With scalar-relativistic LDA, we obtain for a two-atom system of uncharged Ni and Ag in free space (lowest electronic state found, spin-unrestricted) (remark: unlike r2SCAN's) a net number of unpaired spins at a separation of 0.4 Å of 1.
Calculations on ZrO₂ in the tetragonal P42/nmc structure with Gd replacing 12.5% of the cations, charge-balanced by vacancies on 3.12% of the O sites (stress-free, one quasi-random Zr28Gd4O62 cell) with r2SCAN meta-GGA (remark: not checked against measurements; the tetragonal cell is distorted, and is tetragonal only on average; the cell is held, and may deform if free) yield an ε∞ (mean) of 4.94.
With ωB97M-V//ωB97X-D3(BJ), we obtain for gaseous YH(OMe) (name: hydrido(methoxo)yttrium) (remark: not checked against measurements) an adiabatic ionisation potential (AIP) of 5.67 eV.
With transition-state theory on optB88-vdW//r2SCAN+rVV10, we obtain for dimethylbis(methylcyclopentadienyl)hafnium adsorbed on a full inhibitor layer of bis(dimethylamino)dimethylsilane (bound by SiMe2(NMe2)2 + H* → SiC4H12N* + C2H7N; 2.1 per nm²), less one molecule per cell, on amorphous SiO₂ with 4.1 OH/nm² (1.45 nm² cell) (remark: not checked against measurements; one patch of a glass that a learned potential made; the reference layer relaxed to a lower form; the slab has a lower form; with estimated vibrations) an Arrhenius activation energy of molecular desorption at 250 °C of 1.12 eV, a base-10 logarithm of the rate constant for desorption of the intact molecule in s⁻¹ at 150 °C of 5.0, a base-10 logarithm of the rate constant for desorption of the intact molecule in s⁻¹ at 250 °C of 7.6 and a base-10 logarithm of the rate constant for desorption of the intact molecule in s⁻¹ at 350 °C of 9.3.
Calculations on thermal atomic layer deposition of Mo on the (110) face of molybdenum from allyldicarbonyl(cyclopentadienyl)molybdenum(II) and then N₂O (doses: 10 Pa for 2 s then 100 Pa for 10 s, with 5 s purges) with a mean-field microkinetic model on rev-vdW-DF2 (worse than guessing on published processes) (remark: this model missed its lab check; the precursor already loosens a ligand as it lands; the model has no sink for the precursor's carbon, so any that stays limits growth; saturation is unsure, as dense layers rebuild the surface; self-limited growth) yield a net growth per cycle of molybdenum at a deposition temperature of 400 °C of 1.4 atoms/nm².
Calculations on the aqueous conversion of [Zn(C6H6O7)(H2O)3] (octahedral, singlet, ligand bound by 1 alcohol OH and 2 carboxyl O, protonated at carboxyl O and coordinated alcohol O) to [Zn(C6H6O7)(H2O)5] (octahedral, singlet, ligand bound by 1 carboxyl O, protonated at alcohol O and carboxyl O) (balanced by liquid water; ligand, in any protonation state: citrate) with ωB97M-V/SMD//B3LYP-D4 with no outer waters (remark: not checked against measurements) yield a ΔG°(25 °C) of 11.7 kJ/mol.
Calculations on a single N-for-O substitution in a low-density model of amorphous InGaZnO₄ at 5.24 g/cm³ (mean over sites, Fermi level at the conduction band minimum, against ½N2 and ½O2) with DD-PBE0 (remark: a learned potential made the glass; not checked against measurements, and a related check on crystals missed; a single hole may be bound too weakly) yield an E^f (q = 0) of 4.61 eV.
With rev-vdW-DF2, we obtain for W(100) with one W atom 1.5 Å below the surface replaced by In a Δz of In from the topmost clean-surface atoms (positive outward) of -0.96 Å, an off-site displacement of In of 0.52 Å, a nearest-neighbor In–W distance of 2.95 Å, a QTAIM charge of In of 0.00 e and a largest atomic displacement in the host lattice of 0.77 Å.